Relaxed structures from a DFT study of Cu on Zn's site at the perfect screw dislocation in ZnS (F-43m)

They can include metastable forms and reference structures, such as a clean host or a free molecule. Learned potentials proposed many of the starting structures, and made any amorphous part.

The defect in the dipole's cell (CuS288Zn287, net moment 1 μB), relaxed in r2SCAN:
576
Lattice="20.1315 -18.6379 1.9058 19.5898 18.6379 -1.9058 0 0 15.2456" pbc="T T T"
Zn 24.976 6.636 -0.65
Zn 13.949 9.655 -0.688
Zn 27.186 9.74 -0.746
S 24.98 8.969 -0.601
S 13.955 11.981 -0.642
S 22.778 5.848 -0.537
Zn 18.36 6.573 -0.531
S 18.363 8.906 -0.54
Zn 20.559 9.703 -0.511
S 20.551 12.035 -0.393
Zn 16.144 12.767 -0.437
Zn 22.744 12.833 -0.43
S 16.109 15.09 -0.181
S 22.697 15.162 -0.202
Zn 18.285 15.902 -0.13
S 1.877 -0.385 0.169
Zn 4.057 0.426 0.219
Zn 37.158 0.342 0.259
Zn 11.922 -2.743 0.399
S 34.969 -0.47 0.353
S 8.469 -0.35 0.411
S 4.03 2.751 0.445
S 29.705 -3.379 0.499
Zn 32.723 3.436 0.643
Zn 6.22 3.541 0.618
S 6.226 5.87 0.664
Zn 29.673 -5.719 0.757
Zn 30.504 0.313 0.76
S 30.521 2.653 0.848
S 32.711 5.774 0.788
Zn 8.434 6.621 0.882
Zn 10.636 9.74 0.938
Zn 28.295 6.609 1.023
Zn 9.796 -5.764 1.128
S 10.655 2.684 1.064
S 12.851 5.787 1.118
S 28.291 8.945 1.132
Zn 10.635 0.356 1.158
S 26.085 5.865 1.241
S 15.057 8.888 1.232
S 7.593 -6.56 1.31
Zn 12.864 3.449 1.266
Zn 26.082 3.536 1.29
Zn 15.055 6.555 1.278
Zn 23.868 9.735 1.322
S 9.809 -3.431 1.363
S 17.284 2.683 1.442
S 19.472 5.813 1.382
Zn 21.668 6.61 1.371
S 21.67 8.943 1.388
Zn 17.255 9.67 1.364
Cu 31.781 -2.749 1.506
S 28.324 -0.345 1.495
S 23.891 2.749 1.461
Zn 19.478 3.481 1.49
S 17.25 12 1.466
S 23.862 12.069 1.455
Zn 19.439 12.801 1.526
Zn 5.292 -2.665 1.637
S 15.129 -0.457 1.568
S 21.741 -0.384 1.737
Zn 17.315 0.352 1.655
Zn 23.921 0.425 1.686
Zn 21.578 15.935 1.735
S 19.395 15.128 1.756
S 19.667 -3.511 2.058
Zn 15.258 -2.763 2.073
Zn 21.852 -2.703 2.076
S 5.167 -0.358 2.106
S 38.299 -0.419 2.129
Zn 0.762 0.39 2.097
S 26.312 -3.444 2.215
Zn 19.742 -15.161 2.323
S 17.52 -6.638 2.346
Zn 19.71 -5.838 2.286
S 13.086 -3.557 2.311
Zn 28.493 -2.612 2.279
Zn 33.808 0.279 2.311
Zn 7.338 0.451 2.319
S 17.549 -15.964 2.372
S 19.742 -12.828 2.429
Zn 21.937 -12.028 2.44
S 21.944 -9.695 2.423
Zn 17.524 -8.969 2.446
S 24.141 -6.566 2.355
Zn 15.324 -12.089 2.534
Zn 24.141 -8.9 2.489
Zn 26.343 -5.78 2.465
S 31.631 -0.572 2.543
S 33.818 2.63 2.517
S 7.335 2.77 2.534
S 15.327 -9.757 2.579
Zn 13.107 -5.873 2.554
S 28.566 -9.679 2.675
S 30.769 -6.559 2.713
Zn 31.606 6.577 2.72
Zn 29.403 3.472 2.792
S 9.542 5.823 2.817
Zn 10.904 -8.921 2.865
Zn 9.539 3.487 2.924
S 29.403 5.81 2.897
S 11.739 8.929 2.875
S 10.904 -6.585 2.988
Zn 11.746 6.591 2.994
Zn 32.967 -5.826 3.129
Zn 13.942 9.682 3.113
Zn 27.186 9.74 3.065
Zn 6.474 -5.787 3.248
S 11.806 -0.519 3.215
S 13.969 2.654 3.204
S 27.195 2.767 3.184
S 16.163 5.783 3.2
Zn 24.976 6.636 3.161
S 24.98 8.969 3.21
S 13.939 12.017 3.152
Zn 16.167 3.448 3.326
S 22.779 5.848 3.274
Zn 18.361 6.574 3.281
S 18.363 8.907 3.273
Zn 20.559 9.703 3.301
S 32.971 -3.498 3.351
Zn 8.591 -2.62 3.424
Zn 13.983 0.312 3.424
Zn 27.199 0.449 3.401
S 20.591 2.717 3.408
Zn 22.782 3.517 3.363
S 20.55 12.035 3.42
Zn 16.138 12.775 3.372
Zn 22.744 12.833 3.383
S 6.422 -3.449 3.495
S 18.441 -0.418 3.591
S 25.029 -0.36 3.609
Zn 20.626 0.389 3.62
S 16.108 15.097 3.634
S 22.697 15.162 3.612
Zn 35.143 -2.752 3.653
Zn 18.286 15.906 3.685
Zn 18.552 -2.736 3.941
S 16.372 -3.544 3.998
S 22.978 -3.476 4.009
S 1.879 -0.384 3.98
Zn 4.059 0.426 4.03
Zn 25.167 -2.667 4.07
Zn 37.177 0.356 4.065
S 20.86 -15.921 4.215
S 20.824 -6.603 4.204
Zn 16.41 -5.868 4.248
Zn 23.018 -5.805 4.238
Zn 11.922 -2.743 4.211
S 34.992 -0.451 4.16
S 8.469 -0.349 4.222
Zn 16.426 -15.204 4.299
Zn 23.051 -15.12 4.26
S 23.05 -12.789 4.348
Zn 18.627 -12.069 4.341
S 18.634 -9.735 4.349
Zn 20.829 -8.936 4.321
S 29.684 -3.426 4.347
S 4.03 2.75 4.256
S 16.43 -12.867 4.423
S 25.253 -9.667 4.411
S 14.219 -6.653 4.447
S 27.459 -6.555 4.404
Zn 6.22 3.538 4.429
Zn 25.247 -12 4.462
Zn 14.219 -8.981 4.498
Zn 32.721 3.442 4.453
S 6.225 5.867 4.476
Zn 27.458 -8.893 4.555
Zn 29.662 -5.757 4.582
Zn 30.493 0.349 4.559
S 32.711 5.78 4.598
S 12.011 -9.725 4.739
S 30.514 2.678 4.659
Zn 8.433 6.615 4.694
Zn 28.295 6.609 4.833
Zn 10.633 9.723 4.754
Zn 9.796 -5.764 4.94
S 10.655 2.685 4.875
S 12.85 5.789 4.927
S 28.292 8.946 4.943
Zn 10.636 0.356 4.969
S 15.051 8.898 5.033
S 7.593 -6.559 5.121
Zn 12.864 3.451 5.077
Zn 26.082 3.537 5.1
S 26.086 5.865 5.052
Zn 15.052 6.564 5.085
Zn 23.868 9.735 5.133
S 9.809 -3.431 5.174
S 19.473 5.813 5.194
Zn 21.668 6.61 5.183
S 21.67 8.943 5.2
Zn 17.251 9.674 5.174
Zn 31.799 -2.725 5.289
S 28.328 -0.35 5.31
S 17.285 2.683 5.253
S 23.891 2.749 5.272
Zn 19.478 3.481 5.301
S 17.244 12.004 5.275
S 23.861 12.068 5.267
Zn 19.435 12.801 5.337
Zn 5.292 -2.666 5.45
S 15.129 -0.457 5.379
S 21.74 -0.385 5.548
Zn 17.315 0.352 5.466
Zn 23.921 0.424 5.497
Zn 21.576 15.935 5.549
S 19.392 15.128 5.571
S 19.668 -3.511 5.867
Zn 15.258 -2.763 5.884
Zn 21.853 -2.704 5.884
S 5.167 -0.359 5.918
S 38.303 -0.416 5.939
Zn 0.766 0.391 5.909
S 26.289 -3.449 6.029
Zn 19.748 -15.155 6.133
Zn 19.71 -5.838 6.096
S 13.086 -3.557 6.122
Zn 28.46 -2.622 6.098
Zn 33.841 0.315 6.114
Zn 7.338 0.449 6.13
S 17.555 -15.953 6.182
S 19.743 -12.824 6.24
S 21.942 -9.695 6.234
S 17.52 -6.638 6.157
S 24.135 -6.569 6.166
Zn 15.325 -12.087 6.344
Zn 21.938 -12.027 6.251
Zn 17.525 -8.968 6.257
Zn 24.14 -8.902 6.3
Zn 26.337 -5.786 6.277
S 31.665 -0.514 6.323
S 33.83 2.656 6.328
S 7.334 2.768 6.346
S 15.328 -9.755 6.39
Zn 13.108 -5.873 6.364
S 28.562 -9.688 6.488
S 30.765 -6.581 6.534
Zn 31.607 6.58 6.532
Zn 29.399 3.48 6.608
S 9.54 5.818 6.63
Zn 10.905 -8.921 6.675
Zn 9.538 3.483 6.736
S 29.402 5.816 6.711
S 11.739 8.918 6.69
S 10.905 -6.585 6.799
Zn 11.745 6.583 6.807
Zn 13.945 9.664 6.93
Zn 27.187 9.74 6.876
Zn 32.966 -5.864 6.966
S 11.806 -0.519 7.026
S 13.968 2.655 7.015
S 27.195 2.767 6.995
S 16.161 5.785 7.007
Zn 24.977 6.636 6.972
S 24.981 8.968 7.022
S 13.944 11.992 6.979
Zn 6.473 -5.788 7.059
Zn 16.166 3.449 7.135
S 22.779 5.848 7.085
Zn 18.359 6.575 7.092
S 18.361 8.909 7.083
Zn 20.557 9.704 7.112
S 32.946 -3.549 7.204
Zn 8.59 -2.621 7.236
Zn 13.982 0.312 7.235
Zn 27.199 0.448 7.211
S 20.591 2.717 7.219
Zn 22.782 3.517 7.174
S 20.547 12.036 7.231
Zn 16.135 12.773 7.186
Zn 22.741 12.832 7.195
S 6.42 -3.45 7.308
S 18.441 -0.418 7.402
S 25.028 -0.359 7.421
Zn 20.626 0.389 7.431
S 16.094 15.096 7.444
S 22.692 15.161 7.427
Zn 35.117 -2.759 7.46
Zn 18.275 15.903 7.498
S 16.373 -3.544 7.809
S 22.97 -3.476 7.821
Zn 18.553 -2.736 7.751
S 1.879 -0.384 7.792
Zn 4.059 0.425 7.842
Zn 25.155 -2.666 7.885
Zn 37.176 0.353 7.876
S 20.862 -15.92 8.026
S 20.822 -6.603 8.015
Zn 23.015 -5.805 8.05
Zn 11.922 -2.743 8.022
S 34.991 -0.456 7.967
S 8.468 -0.35 8.034
Zn 16.437 -15.191 8.11
Zn 23.052 -15.12 8.071
Zn 20.829 -8.934 8.133
Zn 16.41 -5.867 8.059
S 4.03 2.749 8.068
S 16.435 -12.856 8.234
S 23.049 -12.789 8.16
Zn 18.631 -12.064 8.153
S 18.634 -9.731 8.161
S 25.251 -9.669 8.223
S 27.454 -6.558 8.216
S 29.672 -3.43 8.161
Zn 6.22 3.537 8.241
Zn 25.247 -12.001 8.274
Zn 14.219 -8.979 8.309
S 14.22 -6.652 8.258
Zn 32.725 3.447 8.265
S 6.224 5.865 8.288
Zn 27.456 -8.896 8.367
Zn 29.656 -5.761 8.394
Zn 30.498 0.354 8.373
S 32.712 5.785 8.411
S 30.516 2.682 8.469
Zn 8.432 6.612 8.506
S 12.012 -9.722 8.551
Zn 28.295 6.611 8.647
Zn 10.632 9.718 8.566
S 10.654 2.682 8.687
S 12.85 5.784 8.74
Zn 9.797 -5.764 8.751
Zn 10.635 0.354 8.781
S 15.055 8.886 8.848
S 28.292 8.947 8.755
S 7.594 -6.56 8.932
Zn 12.864 3.447 8.889
Zn 26.081 3.537 8.912
S 26.086 5.866 8.864
Zn 15.054 6.554 8.898
Zn 23.868 9.734 8.944
S 9.81 -3.431 8.985
S 19.472 5.813 9.004
Zn 21.668 6.609 8.993
S 21.67 8.942 9.01
Zn 17.251 9.672 8.987
Zn 31.781 -2.741 9.129
S 28.331 -0.349 9.118
S 17.284 2.683 9.063
S 23.891 2.75 9.084
Zn 19.477 3.481 9.112
S 17.243 12.003 9.089
S 23.862 12.067 9.077
Zn 19.433 12.801 9.15
S 15.129 -0.457 9.19
Zn 5.288 -2.667 9.263
Zn 17.315 0.352 9.277
Zn 23.92 0.425 9.309
S 21.74 -0.385 9.36
S 19.378 15.127 9.387
Zn 21.565 15.933 9.362
S 19.665 -3.511 9.68
Zn 15.259 -2.763 9.696
Zn 21.849 -2.703 9.698
S 5.165 -0.36 9.731
Zn 0.764 0.389 9.72
S 26.283 -3.449 9.84
S 38.3 -0.418 9.752
Zn 19.749 -15.156 9.945
Zn 19.709 -5.837 9.908
S 13.086 -3.557 9.934
Zn 28.453 -2.621 9.912
Zn 33.843 0.311 9.921
Zn 7.336 0.448 9.943
S 17.556 -15.955 9.993
S 21.941 -9.695 10.046
S 17.519 -6.637 9.969
S 24.132 -6.57 9.978
S 19.743 -12.825 10.051
Zn 21.938 -12.028 10.063
Zn 17.525 -8.967 10.069
Zn 24.138 -8.903 10.112
Zn 26.333 -5.786 10.088
S 31.668 -0.521 10.129
S 33.831 2.652 10.138
Zn 15.326 -12.084 10.157
S 15.328 -9.752 10.202
Zn 13.108 -5.873 10.176
S 7.333 2.767 10.159
S 28.56 -9.69 10.3
S 30.763 -6.585 10.345
Zn 31.607 6.58 10.344
Zn 29.401 3.48 10.42
S 9.539 5.817 10.442
Zn 10.905 -8.92 10.488
Zn 9.537 3.481 10.548
S 29.403 5.816 10.523
S 11.737 8.915 10.503
S 10.905 -6.584 10.61
Zn 11.744 6.58 10.619
Zn 13.946 9.652 10.743
Zn 27.187 9.739 10.689
Zn 32.964 -5.873 10.782
S 11.805 -0.52 10.838
S 13.969 2.653 10.827
S 27.196 2.768 10.806
S 16.162 5.78 10.821
Zn 24.977 6.636 10.784
S 24.981 8.968 10.833
S 13.947 11.979 10.789
Zn 6.474 -5.789 10.87
Zn 16.166 3.446 10.948
S 22.779 5.848 10.897
Zn 18.36 6.573 10.903
S 18.363 8.906 10.893
Zn 20.558 9.702 10.922
S 32.938 -3.559 11.043
Zn 8.591 -2.622 11.046
Zn 13.982 0.311 11.047
Zn 27.2 0.45 11.02
S 20.591 2.717 11.03
Zn 22.781 3.517 10.986
S 20.55 12.034 11.04
Zn 16.133 12.77 11
Zn 22.744 12.831 11.004
S 6.422 -3.451 11.118
S 18.441 -0.417 11.214
S 25.029 -0.358 11.232
Zn 20.625 0.389 11.243
S 22.695 15.161 11.233
Zn 35.109 -2.765 11.276
S 16.067 15.092 11.272
Zn 18.255 15.899 11.317
S 16.373 -3.543 11.621
S 22.969 -3.476 11.634
Zn 18.552 -2.736 11.564
S 1.874 -0.385 11.606
Zn 25.154 -2.664 11.697
Zn 4.055 0.424 11.654
Zn 37.173 0.351 11.688
S 20.861 -15.921 11.838
S 20.822 -6.603 11.828
Zn 11.922 -2.744 11.833
S 34.988 -0.459 11.777
S 8.468 -0.351 11.846
Zn 16.438 -15.192 11.921
Zn 23.051 -15.121 11.883
Zn 20.83 -8.934 11.945
Zn 16.41 -5.867 11.871
Zn 23.016 -5.805 11.862
S 4.028 2.749 11.88
S 16.435 -12.858 12.046
S 23.049 -12.79 11.971
Zn 18.632 -12.064 11.964
S 18.635 -9.731 11.973
S 25.25 -9.67 12.034
S 27.451 -6.56 12.026
S 29.664 -3.431 11.966
Zn 25.246 -12.002 12.085
Zn 14.219 -8.979 12.122
S 14.22 -6.651 12.071
Zn 32.726 3.444 12.076
Zn 6.218 3.537 12.053
S 6.222 5.866 12.099
Zn 27.454 -8.896 12.178
Zn 29.652 -5.762 12.201
Zn 30.501 0.348 12.188
S 32.713 5.781 12.222
S 30.518 2.676 12.28
Zn 8.43 6.613 12.318
S 12.012 -9.722 12.363
Zn 10.628 9.716 12.377
S 10.654 2.682 12.499
Zn 28.296 6.608 12.46
Zn 9.797 -5.765 12.563
Zn 10.635 0.354 12.593
S 12.85 5.785 12.553
S 28.292 8.945 12.568
S 7.594 -6.56 12.744
Zn 12.864 3.447 12.701
Zn 26.082 3.537 12.724
S 26.086 5.865 12.676
Zn 15.055 6.552 12.711
S 15.057 8.884 12.663
S 9.81 -3.432 12.797
S 19.472 5.813 12.816
Zn 21.667 6.61 12.805
S 21.67 8.942 12.821
Zn 17.254 9.669 12.797
Zn 23.868 9.734 12.756
S 28.331 -0.347 12.927
S 17.284 2.682 12.876
S 23.892 2.75 12.895
Zn 19.477 3.481 12.923
S 17.25 11.999 12.897
S 23.862 12.068 12.888
Zn 31.77 -2.763 12.969
S 15.129 -0.458 13.002
Zn 19.439 12.799 12.959
Zn 5.291 -2.666 13.072
Zn 17.315 0.352 13.089
Zn 23.92 0.425 13.12
S 21.74 -0.384 13.171
S 19.392 15.126 13.187
Zn 21.575 15.935 13.168
S 19.667 -3.51 13.492
Zn 15.258 -2.763 13.508
Zn 21.851 -2.703 13.512
S 5.166 -0.359 13.541
Zn 0.756 0.387 13.534
S 26.285 -3.446 13.65
S 38.291 -0.421 13.567
Zn 19.71 -5.837 13.721
S 13.086 -3.557 13.746
Zn 28.455 -2.615 13.725
Zn 33.841 0.304 13.732
S 17.555 -15.957 13.805
Zn 19.748 -15.157 13.757
S 17.52 -6.637 13.781
S 24.135 -6.568 13.79
Zn 7.337 0.449 13.754
S 19.744 -12.825 13.863
Zn 21.939 -12.027 13.875
S 21.943 -9.695 13.858
Zn 17.525 -8.967 13.881
Zn 24.14 -8.901 13.924
Zn 26.336 -5.781 13.9
S 31.669 -0.534 13.941
S 33.83 2.646 13.949
Zn 15.326 -12.086 13.968
S 15.328 -9.754 14.014
Zn 13.108 -5.873 13.988
S 7.333 2.768 13.97
S 28.558 -9.69 14.111
S 30.758 -6.589 14.152
Zn 29.405 3.468 14.235
Zn 31.607 6.576 14.156
Zn 10.905 -8.921 14.3
S 9.54 5.819 14.253
S 29.404 5.807 14.336
S 11.74 8.92 14.314
S 10.905 -6.585 14.422
Zn 9.537 3.484 14.359
Zn 11.745 6.584 14.431
Zn 32.965 -5.9 14.59
S 11.806 -0.519 14.65
S 13.969 2.654 14.639
S 27.196 2.767 14.618
S 16.163 5.781 14.634
Zn 6.474 -5.788 14.682
Zn 27.199 0.449 14.83
S 20.591 2.717 14.842
Zn 16.167 3.446 14.76
Zn 22.781 3.517 14.797
S 32.898 -3.601 14.896
S 6.422 -3.45 14.929
Zn 8.591 -2.621 14.857
Zn 13.983 0.311 14.858
S 18.441 -0.418 15.026
S 25.029 -0.359 15.043
Zn 35.073 -2.778 15.115
Zn 20.626 0.389 15.054
S 16.372 -3.544 15.432
S 22.975 -3.475 15.447
Zn 18.552 -2.736 15.376
Zn 25.163 -2.665 15.513
S 20.824 -6.603 15.639
S 20.859 -15.923 15.651
Zn 16.436 -15.195 15.732
Zn 23.049 -15.12 15.695
Zn 16.41 -5.868 15.683
Zn 23.018 -5.804 15.674
S 23.05 -12.788 15.783
Zn 18.631 -12.066 15.776
S 18.635 -9.732 15.784
S 25.257 -9.662 15.846
Zn 20.83 -8.934 15.756
S 27.47 -6.539 15.835
S 16.434 -12.861 15.857
Zn 25.248 -11.996 15.897
Zn 14.219 -8.981 15.933
S 14.219 -6.653 15.882
Zn 27.463 -8.881 15.989
S 12.011 -9.725 16.175
